{"formula": "trigonal HgCdSTe", "sg": "#156", "case": "(112̄0) surface plane, film 8.7 angstroms in thickness", "xc": "PET-OMat-S (machine-learned potential)", "surface formation energy [J/m^2]": 0.09}
{"formula": "rhombohedral ordered Ba₀.₅Sr₀.₅F₂", "sg": "#166", "case": "(112̄0) surface plane, film 8.6 angstroms in thickness", "xc": "revPBE", "remark": "doubtful: it includes the strain energy of another functional's geometry", "surface formation energy [J/m^2]": 0.34}
{"formula": "monoclinic GeSi₂N₄", "sg": "#11", "case": "(010) surface plane, film 5.9 angstroms in thickness", "xc": "GGA-PBE", "remark": "doubtful: it includes the strain energy of another functional's geometry", "surface formation energy [J/m^2]": 2.38}
{"formula": "hexagonal intermetallic CoCu", "sg": "#187", "case": "(112̄0) surface plane, film 6.2 angstroms in thickness", "xc": "PET-OMat-S (machine-learned potential)", "surface formation energy [J/m^2]": 1.97}
{"formula": "zinc-blende InN", "case": "(110) surface plane, film 10.7 angstroms in thickness", "xc": "MACE-MPA-0 (machine-learned potential)", "surface formation energy [J/m^2]": 1.28}
{"formula": "r-TiAl₂", "case": "(001) surface plane, film 6.0 angstroms in thickness", "xc": "GGA-PBEsol", "surface formation energy [J/m^2]": 1.75}
{"formula": "trigonal indium aluminum nitride InAl₂N₃", "sg": "#156", "case": "(112̄0) surface plane, film 9.8 angstroms in thickness", "xc": "PBE+D3", "remark": "doubtful: it includes the strain energy of another functional's geometry", "surface formation energy [J/m^2]": 1.85}
{"formula": "hexagonal titanium palladium germanide TiPdGe", "sg": "#189", "case": "(101̄0) surface plane, film 15.4 angstroms in thickness", "xc": "GGA-PBE", "surface formation energy [J/m^2]": 1.69}
{"formula": "beta-Si3N4", "sg": "P63/m", "case": "(0001) surface, 7.3 Å film", "xc": "GGA-PBE", "surface formation energy [J/m^2]": 2.68, "experimental value": "Si3N4 (phase not stated): mean surface energy 1.8 J/m² (clean powder surface)"}
{"formula": "wurtzite AlAs", "sg": "#186", "case": "(112̄0) surface plane, film 12.0 angstroms in thickness", "xc": "GGA-PBEsol", "surface formation energy [J/m^2]": 0.74}
{"formula": "zinc-blende ZnSe", "sg": "F-43m", "case": "(110) surface, 17.9 Å film", "xc": "MS2", "remark": "doubtful: it includes the strain energy of another functional's geometry", "surface formation energy [J/m^2]": 0.39, "experimental value": "surface energy 0.6 J/m² ((110) face, fracture energy, fracture experiments)"}
{"formula": "beta-NaFeO2-type LiGaS₂", "case": "(010) surface plane, film 11.8 angstroms in thickness", "xc": "optB88-vdW", "remark": "doubtful: it includes the strain energy of another functional's geometry", "surface formation energy [J/m^2]": 0.64}